According to ωB97M-V//r2SCAN+rVV10, the ligand transfer F* + Hacac → acac* + HF, which hands acac to the added Zr atom (originally bonded to 6 F) on β-ZrF4(100) bearing one additional ZrF4 unit (surface unit cell of 1.54 nm²) (remark: not checked against measurements; a surface atom is also pulled from its site) has an energy of the separated products relative to the separated reactants of -0.66 eV, a reaction energy to the adsorbed products, referenced to the separated reactants, excluding desorption of -1.38 eV and a product desorption energy of 0.73 eV.
At the LAK on r2SCAN geometries level, an O atom (bonded to 2 In, 1 Ga and 1 Zn; 3.16 Å from the defect) at an O vacancy (charge 0; the missing O was bonded to 3 In; nearest metals In at 1.5 Å, In at 2.1 Å, In at 2.5 Å, Zn at 2.8 Å and Zn at 3.3 Å) in amorphous mixed oxide of indium, gallium and zinc in the atomic proportions 4:2:3 (remark: such values missed their lab check; a learned potential made the glass) shows a ¹⁷O quadrupolar coupling constant C_Q of 2.55 MHz.
According to DD-RSH-CAM, Cr at the Sc position in Al7 N8 Sc1 in Cm (ordered alloy) has a shortest Cr–N separation, defect charge -1 of 2.04 Å and a Δr(Cr) from the lattice site, q = -1 of 0.07 Å.
At the transition-state theory on optB88-vdW//r2SCAN+rVV10 level, the reaction O-H* + MoCl5 → O-MoCl4* + HCl at a full inhibitor layer of aniline (bound by aniline + OH* → C6H6N* + H2O; 4.5 per nm²) on amorphous Al2O3 with 7.2 OH per nm² (1.11 nm² cell, gas at 10 Pa) (remark: not checked against measurements; from a constrained structure, not a true saddle; one patch of a glass that a learned potential made; the slab has a lower form; with estimated vibrations) shows a log10 of the first-order rate constant for reaction of the adsorbed species, in s⁻¹, at 400 °C of -21.8.
At the transition-state theory on HSE06-D3(BJ)//r2SCAN+rVV10 level, the reaction Mo(PhEt)2 → Mo(PhEt)* + PhEt (Mo(PhEt)2 = bis(ethylbenzene)molybdenum) on SiOCH, modeled as methylated amorphous SiO2 with 2.8 Si-CH3 and 1.4 OH per nm² (1.45 nm² surface unit cell, gas-phase pressure of 10 Pa) (remark: r2SCAN+rVV10 missed its lab check on sticking probabilities; a higher saddle may lie on the way; a lower path may exist; an approximate top, which may be no true saddle; one patch of a glass that a learned potential made; the saddle covers only part of the step; the saddle may be that of another motion; the slab may have a lower form; with estimated vibrations) shows a log10 of the first-order rate constant for reaction of the adsorbed species, in s⁻¹, at 250 °C of -8.8.
At the rev-vdW-DF2//PBE0-D3(BJ) level, the gas-phase reaction Al(CH3)2Cp → Al(cyclo[CCHCHCHCH])(CH3) + CH4 (remark: not checked against measurements) shows a ΔrH(298 K) of 194.9 kJ/mol.
At the transition-state theory on optB88-vdW//r2SCAN+rVV10 level, the reaction Hf(NEtMe)4 → Hf(NEtMe)3* + NEtMe* (Hf(NEtMe)4 = tetrakis(ethylmethylamido)hafnium) on W(110) with a (2×1) array of threefold-coordinated O adatoms at a coverage of 0.5 ML (1.13 nm² surface unit cell, gas-phase pressure of 10 Pa) (remark: r2SCAN+rVV10 missed its lab check on sticking probabilities; crowded by its periodic images; the product can fall back, so it assumes a further step that takes 1 s) shows a log10(net TOF / s⁻¹) at 150 °C, without competing reactions of 4.1, a log10(net TOF / s⁻¹) at 250 °C, without competing reactions of 4.1, a log10(net TOF / s⁻¹) at 350 °C, without competing reactions of 4.0 and a log10(net TOF / s⁻¹) at 450 °C, without competing reactions of 2.5.
At the HSE06 + transition-state theory with a kT/h prefactor level, V_O close to the interface in SiO2/Si(001) model 2 (1.4 Å into the Si from interface 1, total charge 0, reaction: Si-Si + NH3 → Si-NH2 + H-Si) (remark: one path at one site in one model; the bonds that change differ from those named; may include a change elsewhere in the stack; not checked against measurements) shows a log10 kf (kf in s⁻¹, ZPE-corrected) at 125 °C of -1.2, a log10 kf (kf in s⁻¹, ZPE-corrected) at 400 °C of 4.8, a log10 of the ZPE-corrected reverse rate constant in s⁻¹ at 125 °C of 3.0 and a log10 of the ZPE-corrected reverse rate constant in s⁻¹ at 400 °C of 7.3.